[PET-OMAD-S (machine-learned potential)] monoclinic HfZrSe₂H₄ [#6]: ΔE_mix vs. R3m HfSeH₂ and R3m ZrSeH₂ = 0.049 meV/atom